Formula, Symmetry, Theory, Remark, ΔH_f [eV atom⁻¹], measured
Os3Al, "Fm-3m, No. 225", RPA@PBEsol, doubtful: it includes the strain energy of another functional's geometry, 0.27, -
Ni2B, I4/mcm, DFT (r2SCAN), -, -0.29, "formation enthalpy -63.8 kJ/mol (tetragonal, 298 K)"